First-principles data

Formula & Space group & System & Theory & Remark & Result \\
\hline
PtCu2Al2 & P3m1 & neutral Cu-on-Al antisite (9-fold site), 30-atom cell & r²SCAN & - & average nearest-neighbor outward relaxation at the defect site -0.056 angstrom; maximum change in position of a host atom 0.292 angstrom \\
Hf2RhAu3 intermetallic & P4mm & neutral Rh_Au (next to 5 Au and 5 Hf), 24 atoms/cell & r²SCAN & - & density of states within about 0.4 eV of the Fermi energy 0.359 states/eV per atom \\
TeO3 & R-3c & In substituting for Te, 1 in 8 & MS-B86bl & - & total spin magnetic moment of the cell 3 μ_B; maximum site-projected spin moment 0.302 μ_B \\
Sn3Ge4Si5 & Cm & In_Sn (next to 2 Ge, 1 Si and 1 Sn), 1 of 6 replaced & HSE & - & density of states within about 0.4 eV of the Fermi energy 0.087 states/eV per atom \\
VMoTaO6 (vanadium molybdenum tantalum oxide) & P-421m & - & WC & - & density of states within about 0.4 eV of the Fermi energy 0.320 states/eV per atom \\
Ga4P3Sb & P3m1 & neutral P vacancy (site 1 of 3), 32-atom cell & HSE & - & computed HOMO-LUMO energy gap ΔEHL 0.000 eV \\
W3MoRu12 & Pmm2 & neutral W-on-Ru antisite (site 2 of 8), 32-atom cell, from the pure elements & rev-vdW-DF2 & doubtful: it includes the strain energy of another functional's geometry & ΔEf 0.56 eV \\
La4CuZn intermetallic & P4/mmm & - & MACE-MPA-0 (machine-learned potential) & - & formation energy per atom -0.15 eV/atom \\
Sr4MoAlO8 (strontium molybdenum aluminum oxide) & Cmmm & neutral Mo_i, 28 atoms per supercell, pure elements as reference & r2SCAN+D3(BJ) & doubtful: it includes the strain energy of another functional's geometry & ΔEf 7.29 eV \\
Au6AgIn3 intermetallic & P21/m & (001) slab, 10.1 Å slab & r²SCAN & - & work function Φ 4.30 eV \\
CaLa2Ag6 intermetallic & P6/mmm & - & r2SCAN+SOC & - & density of states within about 0.4 eV of the Fermi energy 0.652 states/eV per atom \\
hexagonal mercuric oxide & - & Co_Hg, dopant: Co, 16.7% & r²SCAN & - & total spin magnetic moment of the cell 3 μ_B; maximum site-projected spin moment 2.550 μ_B \\
BaO3 (barium oxide) & Aea2 & (010) slab, 3.6 Å slab & TASK & - & ionization potential 3.96 eV \\
CoPt3 intermetallic & P4/mmm & (110) slab, 7.7 Å slab & WC & - & spin polarization near the Fermi level -29.12 %; maximum site-projected spin moment 2.070 μ_B \\
InSn5 intermetallic & - & slab model of the (010) surface, ~14 Å thick ({110} of the parent tetragonal lattice), outermost Sn replaced by Pb & AM05 & - & density of states within about 0.2 eV of the Fermi energy 0.482 states/eV per atom \\
ordered Si1.5Ge0.5C & Pmn21 & (100) slab, 7.8 Å slab & HSE & doubtful: this k-mesh is coarse for a metal & CBM depth below vacuum 4.56 eV \\
CoNi2Sn4 & R-3m & Zn substituting for Ni, 1 in 8 & LDA & doubtful: it includes the strain energy of another functional's geometry & substitution energy 0.47 eV \\
Hf3Zr3CN3 & Cm & - & MS1 & - & density of states within about 0.4 eV of the Fermi energy 0.489 states/eV per atom \\
RhCo4 intermetallic & I4/mmm & (110) slab, 3.6 Å slab & r²SCAN & - & work function Φ 4.60 eV \\
FeRh4Si2 (iron rhodium silicide) & R-3m & - & r²SCAN & - & density of states within about 0.4 eV of the Fermi energy 0.321 states/eV per atom; spin polarization near the Fermi level -9.33 %; maximum site-projected spin moment 3.314 μ_B \\
ordered Ta1.5Nb2.5W3 & Amm2 & - & BEEF-vdW & doubtful: it includes the strain energy of another functional's geometry & enthalpy of mixing ΔH_mix from the I4/mmm end members Ta4W3 and Nb4W3 0.708 meV per atom \\
ZrTiPd & P4/mmm & (110) surface, 9.0 Å film & PET-OMAD-S (machine-learned potential) & - & specific surface energy 1.74 J/m² \\
SbSe2 & P-3m1 & two-dimensional (2D) nanosheet, 5 layers thick & LDA & - & density of states within about 0.2 eV of the Fermi energy 0.569 states/eV per atom \\
D019 trititanium aluminide & - & Na_Ti, 1 of 18 replaced & r²SCAN & doubtful: the moment doesn't fit the electron count, so bands are partly filled on this k-mesh & total spin magnetic moment of the cell 2.453 μ_B; maximum site-projected spin moment 0.541 μ_B \\